Computed values

Crystal & Space group & System & Functional & a-axis length [angstrom] & Cell parameter along the c axis [angstrom] & Average nearest-neighbor distance at the 13-coordinate dopant site [angstrom] & Change in average atomic volume [%] \\
\hline
Mg$_{3}$Sc$_{4}$Cu & P4/mmm, No. 123 & Li$_\text{Mg}$ defect (13-fold site), 1 out of 12 & DFT (r2SCAN) & 3.272 & 16.28 & 3.255 & -0.392 \\